Calculations on davemaoite (CaSiO3) (Pm-3m, cubic) with PBEsol yield a Poisson's ratio (Hill) of 0.215, a longitudinal sound velocity v_l (polycrystalline) of 10.29 km s⁻¹, a shear sound speed (polycrystalline) of 6.199 km s⁻¹ and a Debye characteristic temperature from elastic data of 977.3 K. As measured, CaSiO3 (wollastonite, P-1) has a longitudinal speed of sound of 7.48 km/s, a transverse speed of sound of 4.26 km/s and a Debye temperature of 594 K (from elastic constants). With r2SCAN, we obtain for FeYSr2O6 (Fm-3m, cubic) a Poisson's ratio (Hill) of 0.301, a longitudinal sound velocity v_l (polycrystalline) of 6.858 km s⁻¹, a shear sound speed (polycrystalline) of 3.660 km s⁻¹ and a Debye characteristic temperature from elastic data of 517.6 K.